Crystal & Symmetry & Case & Theory & ΔEf [eV atom⁻¹] & expt. \\
\hline
ScMn6Ge6 & P6/mmm, #191 & - & PBE & -0.30 & - \\
Li7N2Cl & R3m, #160 & - & r2SCANh & -0.73 & - \\
AlP2O5N & F222 & - & r2SCAN & -2.23 & - \\
NaPS3 & Cc, #9 & - & r2SCAN & -0.69 & - \\
CrCoAs & P-62m & no spin & r2SCAN & 0.09 & - \\
As2SeS2 & Pmn21, #31 & - & r2SCAN+rVV10 & -0.10 & - \\
ScMnCo4 & F-43m, #216 & - & PBE & -0.18 & - \\
KNiMoF6 & F-43m, #216 & - & r2SCAN+U & -2.70 & - \\
RbGaSnTe4 & I222 & - & r2SCAN+rVV10 & -0.56 & - \\
actinium(III) iodide & I4/m, #87 & - & r2SCAN & -1.82 & - \\
K2MnPdI6 & P21/c, #14 & - & r2SCAN+rVV10 & -0.94 & - \\
YNi3Ga2 & P6/mmm, #191 & - & r2SCAN & -0.56 & - \\
Mn4AgAu & P4/mmm, #123 & - & r2SCAN & -0.19 & - \\
caesium superoxide & Pnma, #62 & - & r2SCAN+U & -1.06 & CsO2 (CaC2 type, I4/mmm): formation enthalpy = -295 kJ/mol, or -1.02 eV/atom \\
Ba2SiSe4 & P21/m, #11 & - & PBE & -1.48 & - \\
PbBiFeS4 & Imm2, #44 & - & r2SCAN & -0.48 & - \\